DFT results

r²SCAN+rVV10 shifted to the HSE06 gap run on Ca2IClF2 (P4mm, tetragonal) finished: onset of direct absorption at 1 per μm = 5.42 eV, theoretical onset above band gap = 0.31 eV, onset of direct absorption at 10 per μm = 6.11 eV, direct absorption at 589 nm = 0.00 per μm, efficiency of an ideal solar cell 0.5 μm thick by direct absorption = 0.0 %
r²SCAN+U+rVV10 shifted to the HSE06 gap run on NaMnBr3 (Ama2, orthorhombic) finished: onset of direct absorption at 1 per μm = 5.00 eV, theoretical onset above band gap = 0.11 eV, onset of direct absorption at 10 per μm = 5.37 eV, direct absorption at 589 nm = 0.00 per μm, efficiency of an ideal solar cell 0.5 μm thick by direct absorption = 0.0 %
r²SCAN shifted to the HSE06 gap run on LiGdOS (P4/nmm, tetragonal) finished: onset of direct absorption at 1 per μm = 4.42 eV, theoretical onset above band gap = 0.38 eV, onset of direct absorption at 10 per μm = 4.82 eV, direct absorption at 589 nm = 0.00 per μm, efficiency of an ideal solar cell 0.5 μm thick by direct absorption = 0.0 %
r²SCAN+rVV10 shifted to the HSE06 gap run on InGaHfCl6 (P312, trigonal) finished: onset of direct absorption at 1 per μm = 3.75 eV, theoretical onset above band gap = 0.16 eV, onset of direct absorption at 10 per μm = 3.84 eV, direct absorption at 589 nm = 0.00 per μm, efficiency of an ideal solar cell 0.5 μm thick by direct absorption = 0.4 %
r²SCAN+rVV10 shifted to the HSE06 gap run on RbK2Tl3Cl6 (C2/m, monoclinic) finished: onset of direct absorption at 1 per μm = 4.76 eV, theoretical onset above band gap = 0.16 eV, onset of direct absorption at 10 per μm = 5.26 eV, direct absorption at 589 nm = 0.00 per μm, efficiency of an ideal solar cell 0.5 μm thick by direct absorption = 0.0 %
r²SCAN+rVV10 shifted to the HSE06 gap run on CsMgAuSe2 (Cmme) finished: onset of direct absorption at 1 per μm = 3.20 eV, theoretical onset above band gap = 0.24 eV, onset of direct absorption at 10 per μm = 3.87 eV, direct absorption at 589 nm = 0.00 per μm, efficiency of an ideal solar cell 0.5 μm thick by direct absorption = 3.2 %
r²SCAN+U shifted to the HSE06 gap run on LiCr2AsO6 (R3, rhombohedral) finished: onset of direct absorption at 1 per μm = 4.35 eV, theoretical onset above band gap = 0.12 eV, onset of direct absorption at 10 per μm = 4.52 eV, direct absorption at 589 nm = 0.00 per μm, efficiency of an ideal solar cell 0.5 μm thick by direct absorption = 0.0 %
r²SCAN+rVV10 shifted to the HSE06 gap run on RbBiIn2Br6 (R3, rhombohedral) finished: onset of direct absorption at 1 per μm = 3.19 eV, theoretical onset above band gap = 0.05 eV, onset of direct absorption at 10 per μm = 3.64 eV, direct absorption at 589 nm = 0.00 per μm, efficiency of an ideal solar cell 0.5 μm thick by direct absorption = 2.7 %
r²SCAN shifted to the HSE06 gap run on NaSnClF2 (P21/m) finished: onset of direct absorption at 1 per μm = 4.71 eV, theoretical onset above band gap = 0.21 eV, onset of direct absorption at 10 per μm = 4.85 eV, direct absorption at 589 nm = 0.00 per μm, efficiency of an ideal solar cell 0.5 μm thick by direct absorption = 0.0 %
r²SCAN+U shifted to the HSE06 gap run on LaCoB5O10 (P21/c, monoclinic) finished: onset of direct absorption at 1 per μm = 5.16 eV, theoretical onset above band gap = 0.06 eV, onset of direct absorption at 10 per μm = 6.76 eV, direct absorption at 589 nm = 0.00 per μm, efficiency of an ideal solar cell 0.5 μm thick by direct absorption = 0.0 %
r²SCAN+U+rVV10 shifted to the HSE06 gap run on Ca2MnSnCl8 (P2/m, monoclinic) finished: onset of direct absorption at 1 per μm = 4.41 eV, theoretical onset above band gap = 0.26 eV, onset of direct absorption at 10 per μm = 4.58 eV, direct absorption at 589 nm = 0.00 per μm, efficiency of an ideal solar cell 0.5 μm thick by direct absorption = 0.0 %
r²SCAN shifted to the HSE06 gap run on K3Sb(NO3)3F3 (Cmc21, orthorhombic) finished: onset of direct absorption at 1 per μm = 5.63 eV, theoretical onset above band gap = 0.34 eV, onset of direct absorption at 10 per μm = 6.33 eV, direct absorption at 589 nm = 0.00 per μm, efficiency of an ideal solar cell 0.5 μm thick by direct absorption = 0.0 %
r²SCAN shifted to the HSE06 gap+SOC run on cotunnite (lead chloride) finished: onset of direct absorption at 1 per μm = 3.55 eV, theoretical onset above band gap = 0.21 eV, onset of direct absorption at 10 per μm = 3.97 eV, direct absorption at 589 nm = 0.00 per μm, efficiency of an ideal solar cell 0.5 μm thick by direct absorption = 1.0 %
r²SCAN shifted to the HSE06 gap run on Cm2GeMoO8 (I-4, tetragonal) finished: onset of direct absorption at 1 per μm = 3.84 eV, theoretical onset above band gap = 0.13 eV, onset of direct absorption at 10 per μm = 3.92 eV, direct absorption at 589 nm = 0.00 per μm, efficiency of an ideal solar cell 0.5 μm thick by direct absorption = 0.2 %
r²SCAN shifted to the HSE06 gap run on lithium ozonide (LiO3) (Imm2, orthorhombic) finished: onset of direct absorption at 1 per μm = 3.36 eV, theoretical onset above band gap = 0.18 eV, onset of direct absorption at 10 per μm = 3.36 eV, direct absorption at 589 nm = 0.00 per μm, efficiency of an ideal solar cell 0.5 μm thick by direct absorption = 1.8 %
r²SCAN shifted to the HSE06 gap run on Y2WO4(TeO3)2 (C2/c, monoclinic) finished: onset of direct absorption at 1 per μm = 4.66 eV, theoretical onset above band gap = 0.10 eV, onset of direct absorption at 10 per μm = 4.75 eV, direct absorption at 589 nm = 0.00 per μm, efficiency of an ideal solar cell 0.5 μm thick by direct absorption = 0.0 %
r²SCAN+rVV10 shifted to the HSE06 gap run on HgTcO4F (C2/m, monoclinic) finished: onset of direct absorption at 1 per μm = 3.99 eV, theoretical onset above band gap = 0.25 eV, onset of direct absorption at 10 per μm = 4.32 eV, direct absorption at 589 nm = 0.00 per μm, efficiency of an ideal solar cell 0.5 μm thick by direct absorption = 0.0 %
r²SCAN+rVV10 shifted to the HSE06 gap run on C20H12Cd3N2O12 (P-1) finished: onset of direct absorption at 1 per μm = 3.74 eV, theoretical onset above band gap = 0.08 eV, onset of direct absorption at 10 per μm = 3.88 eV, direct absorption at 589 nm = 0.00 per μm, efficiency of an ideal solar cell 0.5 μm thick by direct absorption = 0.4 %
r²SCAN shifted to the HSE06 gap run on TlInCr2O8·2H2O (C2/m, monoclinic) finished: onset of direct absorption at 1 per μm = 3.34 eV, theoretical onset above band gap = 0.06 eV, onset of direct absorption at 10 per μm = 3.43 eV, direct absorption at 589 nm = 0.00 per μm, efficiency of an ideal solar cell 0.5 μm thick by direct absorption = 2.0 %
r²SCAN shifted to the HSE06 gap run on GdOF (P4/nmm) finished: onset of direct absorption at 1 per μm = 6.75 eV, theoretical onset above band gap = 0.34 eV, onset of direct absorption at 10 per μm = 6.95 eV, direct absorption at 589 nm = 0.00 per μm, efficiency of an ideal solar cell 0.5 μm thick by direct absorption = 0.0 %
r²SCAN shifted to the HSE06 gap run on AgBS4O14 (P21/c, monoclinic) finished: onset of direct absorption at 1 per μm = 6.68 eV, theoretical onset above band gap = 0.75 eV, onset of direct absorption at 10 per μm = 7.63 eV, direct absorption at 589 nm = 0.00 per μm, efficiency of an ideal solar cell 0.5 μm thick by direct absorption = 0.0 %
r²SCAN+rVV10 shifted to the HSE06 gap run on C14H6CoKN2O8 (I41/a, tetragonal) finished: onset of direct absorption at 1 per μm = 4.63 eV, theoretical onset above band gap = 0.07 eV, onset of direct absorption at 10 per μm = 4.80 eV, direct absorption at 589 nm = 0.00 per μm, efficiency of an ideal solar cell 0.5 μm thick by direct absorption = 0.0 %
r²SCAN+rVV10 shifted to the HSE06 gap run on RbMg2In2Cl7 (C2/m) finished: onset of direct absorption at 1 per μm = 4.32 eV, theoretical onset above band gap = 0.08 eV, onset of direct absorption at 10 per μm = 4.38 eV, direct absorption at 589 nm = 0.00 per μm, efficiency of an ideal solar cell 0.5 μm thick by direct absorption = 0.0 %
r²SCAN+rVV10 shifted to the HSE06 gap run on C11H8FNO (P-1, triclinic) finished: onset of direct absorption at 1 per μm = 3.52 eV, theoretical onset above band gap = 0.11 eV, onset of direct absorption at 10 per μm = 3.59 eV, direct absorption at 589 nm = 0.00 per μm, efficiency of an ideal solar cell 0.5 μm thick by direct absorption = 1.1 %